Fe2Co [P-3m1, trigonal], biaxially strained by +2.4% in the (0001) plane; TM; net magnetization: 2.33 Bohr magnetons per atom
Co4N [Pm-3m], at 4 GPa; WC; net magnetization: 1.23 Bohr magnetons per atom
LiY2RuO6 [C2/m, monoclinic], at 20 GPa; PBEsol+SOC; net magnetization: 0.29 Bohr magnetons per atom
Mn2Rh4NiPd [Cmmm]; r2SCAN; net magnetization: 0.93 Bohr magnetons per atom